Calculated properties

We ran PET-OMAD-S (machine-learned potential) on Ag3 Cu2 Zr3 (P-62m, No. 189) and found that its compression modulus is 111 GPa.
When Al1 Ga2 Sb3 (P3m1, No. 156) is calculated with r2SCAN+D3(BJ), the calculated lowest direct bandgap is 0.661 eV.
We ran HSE06 hybrid DFT on Ga2 La1 Zn1 (R-3m, No. 166) and found that its compression modulus is 68 GPa.
We ran r2SCAN meta-GGA on hexagonal close-packed aluminium (strained +3.6% in shear between [1-100] and [0001]) and found that its softest optical mode frequency at q = 0 (negative if unstable) is 158.2 cm-1.
When Hf3Si2 (P4/mbm) (-3% biaxial strain in the (110) plane, other dimensions held) is calculated with r2SCAN meta-GGA, the mean NN distance is 2.566 Å, the shortest Hf–X distance (X in the first shell) is 2.635 Å and the longest Hf–neighbour distance in the first coordination sphere is 2.757 Å.
When ZrSi4C5 (I-4) is calculated with DFT (PBEsol), the Debye temperature ΘD from the average sound velocity is 745.8 K.
We ran DFT (PBEsol) on ordered Ta0.5Nb0.5C (P-6, No. 174) and found that its C33 is 523.6 GPa, its C44 is 131.8 GPa, its Voigt-Reuss-Hill Poisson ratio ν_VRH is 0.352, its longitudinal sound speed in the polycrystalline material is 6.027 km/s, its shear sound speed (polycrystalline) is 2.880 km/s and its Debye temperature ΘD from the average sound velocity is 422.0 K.
When PbTiF6 (Fm-3m) (-3% uniaxial strain along [001]) is calculated with DFT (PBEsol), the strain energy per atom is 8.832 meV/atom and the uniaxial normal stress (compression negative) is -5.054 GPa.